Calculated properties

AlBNP (P-6m2), uniaxial strain ε = +1% along [11-20] by PET-OMat-S+D3(BJ) (machine-learned potential) => energy relative to the unstrained cell 1.552 meV/atom, uniaxial stress, positive in tension 3.571 GPa
2H-CuInO2, ε_biax = +1.6% in the (11-20) plane, all other strains zero by PET-MAD-S 1.6 (machine-learned potential) => energy relative to the unstrained cell 7.577 meV/atom, mean in-plane stress, positive in tension 5.316 GPa